{"formula": "wurtzite-derived Zn2PN3", "case": "+1.2% [100] uniaxial strain", "xc": "r2SCAN", "hole mass (harmonic mean over directions) [m_e]": 0.851, "energy relative to the unstrained cell [meV/atom]": 1.273, "uniaxial stress, positive in tension [GPa]": 3.383}
{"formula": "C10H22", "sg": "P-1", "case": "at 0.5 GPa", "xc": "r²SCAN+D3(BJ)", "remark": "doubtful", "hole mass (harmonic mean over directions) [m_e]": 2.442}